| Formula | Symmetry | Case | Functional | Result |
|---|---|---|---|---|
| tetragonal HfSnS$_4$ | #115 | - | DFT-r2SCAN | formation energy -1.14 eV per atom |
| monoclinic HfTi$_2$Se$_6$ | #12 | -2.4% biaxial strain in the (001) plane | MACE-MPA-0 (machine-learned potential) | volume per atom 23.8 Å³ per atom |
| monoclinic SrCaRu$_2$O$_6$ | #12 | - | DFT-HSE06 | formation energy -1.74 eV per atom |
| tetragonal ZnSn$_3$O$_4$ | #107 | - | HSE06+D3(BJ) | computed VBM–CBM gap 1.89 eV |